Simulation summary

the (100) Ni2ZrSi2 surface (No. 139) (5.6 Å thick film) was studied in hybrid DFT (HSE06) (remark: doubtful: it includes the strain energy of another functional's geometry), where its surface energy γ equals 2.47 J/m^2.
Fe3Co2Pd (P4/mmm) was studied in PET-OMat-S (machine-learned potential), where its enthalpy of formation equals -0.03 eV atom⁻¹.
Within HSE12s, the (101) Ga3Ta5 surface (No. 140) (11.3 Å thick film) is found to have a DOS within ~0.2 eV of E_F of 0.606 states/eV per atom.
Sb at the Sn position (Sb_Sn) (5-fold site) in Sn2AuNiLa (No. 67) (site fraction 1/12) was studied in DFT-PBEsol, where its DOS within ~0.4 eV of E_F equals 0.411 states/eV per atom.